{"formula": "defect complex V_O + 2 F near the heterointerface of an amorphous ZrO2 film on amorphous Al2O3", "case": "0.1 Å from interface 1 on the amorphous Al2O3 side", "xc": "HSE06", "remark": "one site in one model; its depth differs with its charge", "spin-only total magnetic moment of the supercell, charge state +1 [Bohr magnetons]": 1, "largest local magnetic moment by Hirshfeld analysis, on O, charge state +1 [Bohr magnetons]": 0.52}